rev-vdW-DF2//r²SCAN+rVV10 gives the reaction O-H* + HfCl4 → O-HfCl3* + HCl at a full inhibitor layer of benzoic acid (bound by PhCOOH + OH* → C7H5O2* + H2O; 5.0 per nm²), less one molecule per cell, on amorphous HfO2 with 6.7 OH/nm² (1.19 nm² cell) (remark: not checked against measurements; a surface atom is drawn up, over an unknown barrier; one patch of a glass that a learned potential made; the inhibitors move aside, over an unknown barrier) a reaction energy (from the separated reactants to the separated products) of 0.59 eV.